Simulation summary

amorphous In-Zn-O with In:Zn = 5:1, In atom (neighbours O at 2.08, 2.13, 2.18 and 2.24 Å; H at 1.80 Å; nearest metal Zn at 3.10 Å; 1.8 Å from the defect) at two interstitial H from a split H2 (charge 0; as one H on metal and a hydroxyl; the metals nearest to either H are In at 1.8 Å, Zn at 2.3 Å, In at 2.6 Å, In at 2.8 Å and In at 3.2 Å) by HSE06 on r2SCAN geometries (remark: such values missed their lab check, which had only other elements; a learned potential made the glass) -> ¹¹⁵In NQCC (C_Q) 250 MHz, EFG asymmetry parameter η 0.60
amorphous In-Zn-O with In:Zn = 2:1, In atom (bonded to 6 O; 2.74 Å from the defect) at an O vacancy holding two H (charge +2; as one H on metal and a hydroxyl; the missing O was bonded to 2 In and 2 Zn; nearest metals Zn at 2.2 Å, In at 2.2 Å, Zn at 2.3 Å, In at 2.6 Å and In at 2.9 Å) by HSE06 on r2SCAN geometries (remark: such values missed their lab check, which had only other elements; a learned potential made the glass; includes a lasting rearrangement of the glass; the sign means little, as η is near 1) -> ¹¹⁵In NQCC (C_Q) -216 MHz
amorphous In-Ga-Zn oxide (In:Ga:Zn = 5:1:6), In atom (bonded to 5 O; 3.96 Å from the defect) at an O vacancy (charge 0; the missing O was bonded to 1 In, 1 Ga and 2 Zn; nearest metals Ga at 1.4 Å, Zn at 1.6 Å, Zn at 1.7 Å, In at 2.7 Å and Zn at 3.3 Å) by LAK on r2SCAN geometries (remark: such values missed their lab check, which had only other elements; a learned potential made the glass) -> ¹¹⁵In NQCC (C_Q) -260 MHz
amorphous oxide with a metal composition of In:Ga:Zn = 1:3:6, In atom (bonded to 5 O; to 6 O without the defect; 2.67 Å from the defect) at an O vacancy (charge +2; the missing O was bonded to 3 In and 1 Zn; nearest metals Zn at 2.4 Å, In at 2.4 Å, In at 2.5 Å, In at 2.7 Å and In at 2.9 Å) by LAK on r2SCAN geometries (remark: such values missed their lab check, which had only other elements; a learned potential made the glass; includes a lasting rearrangement of the glass) -> ¹¹⁵In NQCC (C_Q) 250 MHz
amorphous oxide with a metal composition of In:Ga:Zn = 1:4:1, In atom (bonded to 5 O at 2.08 to 2.34 Å), defect-free, quenched sample 4 by r2SCAN with semicore states (remark: such values missed their lab check, which had only other elements; a learned potential made the glass) -> ¹¹⁵In NQCC (C_Q) -298 MHz
amorphous oxide with a metal composition of In:Ga:Zn = 5:1:3, In atom (bonded to 6 O; 3.30 Å from the defect) at an O vacancy with one H 3.7 Å away (charge +1; as H on metal; the missing O was bonded to 3 In and 1 Zn; the metals nearest to the vacant site are Zn at 1.6 Å, In at 2.1 Å, In at 2.6 Å, Zn at 3.0 Å and In at 3.0 Å) by HSE06 on r2SCAN geometries (remark: such values missed their lab check, which had only other elements; a learned potential made the glass) -> ¹¹⁵In NQCC (C_Q) -104 MHz
amorphous In2O3, In atom (bonded to 6 O; 2.94 Å from the defect) at interstitial H (charge -1; as H on metal; nearest metals In at 1.7 Å, In at 2.2 Å, In at 2.6 Å, In at 2.8 Å and In at 2.9 Å) by LAK on r2SCAN geometries (remark: such values missed their lab check, which had only other elements; a learned potential made the glass; usually not the lowest form at this charge) -> ¹¹⁵In NQCC (C_Q) -128 MHz
amorphous oxide with a metal composition of In:Ga:Zn = 3:2:1, In atom (bonded to 6 O at 2.02 to 2.50 Å), defect-free, quenched sample 5 by r2SCAN with semicore states (remark: such values missed their lab check, which had only other elements; a learned potential made the glass) -> ¹¹⁵In NQCC (C_Q) -301 MHz
amorphous In-Zn-O with In:Zn = 1:3, In atom (bonded to 5 O at 2.09 to 2.28 Å), defect-free, quenched sample 5 by r2SCAN with semicore states (remark: such values missed their lab check, which had only other elements; a learned potential made the glass) -> ¹¹⁵In NQCC (C_Q) 195 MHz
amorphous In-Ga-Zn oxide (In:Ga:Zn = 2:1:2), In atom (bonded to 6 O; 2.64 Å from the defect) at interstitial H (charge +1; as a hydroxyl; nearest metals Zn at 2.4 Å, Zn at 2.4 Å, In at 2.5 Å, In at 2.6 Å and Ga at 2.7 Å) by HSE06 on r2SCAN geometries (remark: such values missed their lab check, which had only other elements; a learned potential made the glass) -> ¹¹⁵In NQCC (C_Q) -75 MHz
amorphous In-Ga oxide (In:Ga = 3:1), In atom (bonded to 5 O at 2.11 to 2.38 Å), defect-free, quenched sample 7 by r2SCAN with semicore states (remark: such values missed their lab check, which had only other elements; a learned potential made the glass; the sign means little, as η is near 1) -> ¹¹⁵In NQCC (C_Q) 172 MHz
amorphous oxide with a metal composition of In:Ga:Zn = 3:1:1, In atom (bonded to 6 O at 2.11 to 2.41 Å), defect-free, quenched sample 7 by r2SCAN with semicore states (remark: such values missed their lab check, which had only other elements; a learned potential made the glass) -> ¹¹⁵In NQCC (C_Q) -208 MHz
amorphous In-Ga-Zn oxide (In:Ga:Zn = 4:1:1), In atom (bonded to 5 O at 2.00 to 2.33 Å), defect-free, quenched sample 6 by LAK on r2SCAN geometries (remark: such values missed their lab check, which had only other elements; a learned potential made the glass) -> ¹¹⁵In NQCC (C_Q) 266 MHz
amorphous In-Ga-O with In:Ga = 1:1, In atom (with a share of the trapped electrons; neighbours O at 2.05, 2.18, 2.19, 2.24 and 2.26 Å; nearest metal Ga at 2.80 Å; 2.08 Å from the defect) at an O vacancy (charge 0; the missing O was bonded to 3 In and 1 Ga; nearest metals Ga at 1.6 Å, In at 2.1 Å, In at 2.6 Å, In at 2.6 Å and Ga at 3.6 Å) by LAK on r2SCAN geometries (remark: such values missed their lab check, which had only other elements; a learned potential made the glass) -> ¹¹⁵In NQCC (C_Q) 110 MHz, EFG asymmetry parameter η 0.53
amorphous oxide with a metal composition of In:Ga:Zn = 10:1:1, In atom (bonded to 5 O; 3.63 Å from the defect) at an O vacancy holding one H (charge -1; as H on metal; the missing O was bonded to 4 In; nearest metals In at 2.0 Å, In at 2.0 Å, In at 2.5 Å, In at 2.5 Å and Zn at 3.4 Å) by r2SCAN (remark: such values missed their lab check, which had only other elements; a learned potential made the glass; it may ionize in a larger cell; metals trap two of the electrons, and in HSE06 such forms are almost never as stable as charge +1) -> ¹¹⁵In NQCC (C_Q) 102 MHz, EFG asymmetry parameter η 0.76
amorphous In-Ga-O with In:Ga = 1:5, In atom (bonded to 6 O; 3.70 Å from the defect) at an O vacancy holding one H (charge +1; as H on metal; the missing O was bonded to 1 In and 2 Ga; nearest metals Ga at 1.9 Å, Ga at 2.1 Å, In at 2.2 Å, Ga at 3.6 Å and Ga at 3.6 Å) by HSE06 on r2SCAN geometries (remark: such values missed their lab check, which had only other elements; a learned potential made the glass) -> ¹¹⁵In NQCC (C_Q) 245 MHz
a-InGaZnO4 model prepared by cooling at 3 K/ps, In atom (bonded to 6 O; 2.72 Å from the defect) at interstitial H (charge -1; as a hydroxyl; nearest metals Zn at 2.5 Å, In at 2.6 Å, In at 2.7 Å, In at 2.7 Å and In at 2.7 Å) by r2SCAN (remark: such values missed their lab check, which had only other elements; a learned potential made the glass; metals trap two of the electrons, and in HSE06 such forms are almost never as stable as charge +1; includes a lasting rearrangement of the glass) -> ¹¹⁵In NQCC (C_Q) -137 MHz, EFG asymmetry parameter η 0.44
amorphous In-Zn-O with In:Zn = 1:2, In atom (bonded to 4 O at 2.01 to 2.08 Å), defect-free, quenched sample 5 by r2SCAN with semicore states (remark: such values missed their lab check, which had only other elements; a learned potential made the glass) -> ¹¹⁵In NQCC (C_Q) 170 MHz
amorphous In-Ga-O with In:Ga = 1:2, In atom (bonded to 5 O; 2.89 Å from the defect) at an O vacancy holding one H (charge -1; as H on metal; the missing O was bonded to 1 In and 2 Ga; nearest metals Ga at 1.7 Å, Ga at 1.9 Å, In at 2.2 Å, In at 3.2 Å and Ga at 3.5 Å) by r2SCAN (remark: such values missed their lab check, which had only other elements; a learned potential made the glass; the structure isn't a minimum in HSE06; metals trap two of the electrons, and in HSE06 such forms are almost never as stable as charge +1) -> ¹¹⁵In NQCC (C_Q) -160 MHz, EFG asymmetry parameter η 0.14
amorphous oxide with a metal composition of In:Ga:Zn = 2:1:1, In atom (bonded to 5 O; 3.07 Å from the defect) at interstitial H (charge +1; as a hydroxyl; nearest metals Ga at 2.4 Å, Ga at 2.6 Å, Ga at 2.8 Å, In at 3.1 Å and Zn at 3.1 Å) by r2SCAN (remark: such values missed their lab check, which had only other elements; a learned potential made the glass; the sign means little, as η is near 1) -> ¹¹⁵In NQCC (C_Q) -141 MHz, EFG asymmetry parameter η 0.91
amorphous In-Ga oxide (In:Ga = 2:1), In atom (bonded to 6 O; to 5 O without the defect; 2.73 Å from the defect) at an O vacancy holding two H (charge +2; as one H on metal and a hydroxyl; the missing O was bonded to 2 In and 2 Ga; nearest metals Ga at 1.9 Å, In at 2.2 Å, In at 2.3 Å, Ga at 3.3 Å and Ga at 3.5 Å) by r2SCAN (remark: such values missed their lab check, which had only other elements; a learned potential made the glass; the sign means little, as η is near 1) -> ¹¹⁵In NQCC (C_Q) -175 MHz, EFG asymmetry parameter η 1
amorphous oxide with a metal composition of In:Ga:Zn = 3:1:2, In atom (with a share of the trapped electrons; neighbours O at 2.16, 2.23, 2.27, 2.28 and 2.36 Å; nearest metal In at 3.05 Å; 1.74 Å from the defect) at an O vacancy with one H 2.0 Å away (charge -1; as H on metal; the missing O was bonded to 3 In; the metals nearest to the vacant site are In at 1.7 Å, In at 1.7 Å, In at 2.2 Å, Ga at 3.6 Å and Ga at 3.6 Å) by HSE06 on r2SCAN geometries (remark: such values missed their lab check, which had only other elements; a learned potential made the glass; metals trap two of the electrons, and in HSE06 such forms are almost never as stable as charge +1) -> ¹¹⁵In NQCC (C_Q) -161 MHz, EFG asymmetry parameter η 0.60
amorphous oxide with a metal composition of In:Ga:Zn = 1:2:1, In atom (bonded to 4 O; to 5 O without the defect; 2.45 Å from the defect) at an O vacancy (charge 0; the missing O was bonded to 1 In, 1 Ga and 1 Zn; nearest metals Ga at 1.6 Å, Zn at 1.8 Å, In at 2.5 Å, Zn at 3.2 Å and Ga at 3.3 Å) by LAK on r2SCAN geometries (remark: such values missed their lab check, which had only other elements; a learned potential made the glass) -> ¹¹⁵In NQCC (C_Q) -222 MHz
amorphous In-Zn-O with In:Zn = 1:5, In atom (bonded to 6 O; to 5 O without the defect; 2.88 Å from the defect) at an O vacancy (charge +2; the missing O was bonded to 4 Zn; nearest metals Zn at 2.2 Å, Zn at 2.2 Å, Zn at 2.3 Å, Zn at 2.6 Å and In at 2.9 Å) by r2SCAN (remark: such values missed their lab check, which had only other elements; a learned potential made the glass) -> ¹¹⁵In NQCC (C_Q) -273 MHz, EFG asymmetry parameter η 0.41